First-principles data

crystal	symmetry	case	method	result
CaIr₂B₂(010) slab	No. 70	d_slab = 9.2 Å	DFT-PBEsol	E_surf 2.1 J/m²
AuCu₃(110) slab	No. 47	d_slab = 4.3 Å	DFT-PBEsol	electron work function 5.1 eV
Zn₇S₄Se₃	No. 146	P_Se, 1-in-6 replacement	PET-OMat-S+D3(BJ) (machine-learned potential)	substitution energy 1.7 eV
Ta₇Mo(112̄0) slab	No. 166	d_slab = 6.9 Å	DFT-r2SCAN	E_surf 2.7 J/m²
BaScAu(100) slab	No. 129	d_slab = 12.0 Å	MACE-MPA-0 (machine-learned potential)	E_surf 0.5 J/m²
LaMo₂Si₂C	No. 123	-	DFT-PBEsol	D(E) averaged from about 0.4 eV below to about 0.4 eV above EF 0.513 states/eV per atom
Sn₂Si₇C	No. 160	neutral C_Si (site 5 of 7), 40-atom host supercell, chemical potentials taken from the elemental phases	MACE-MPA-0 (machine-learned potential)	defect formation enthalpy ΔHf 1.5 eV
Pu3Si2	P4/mbm	-	HISS	D(E) averaged from about 0.4 eV below to about 0.4 eV above EF 0.635 states/eV per atom; DOS spin polarization near EF 52.25 %; largest atomic spin magnetic moment 5.188 μ_B
SnBiSe₃	No. 11	-	PET-OMat-S (machine-learned potential)	formation energy per atom -0.3 eV/atom
Hf₄TeSe₃H₄I₄	No. 160	-	MACE-MPA-0+D3(BJ) (machine-learned potential)	bulk modulus B 40 GPa
Ti4CO5	P-1	Mn substituting for Ti (next to 1 C and 5 O), 1 in 12	DFT-r2SCAN	D(E) averaged from about 0.4 eV below to about 0.4 eV above EF 0.329 states/eV per atom; DOS spin polarization near EF -2.42 %; net spin magnetic moment per cell 4.819 μ_B; largest atomic spin magnetic moment 4.054 μ_B
Pt2Pd7	P-31m	(11-20) surface, 7.1 Å film	DFT-PBEsol	D(E) averaged from about 0.2 eV below to about 0.2 eV above EF 2.072 states/eV per atom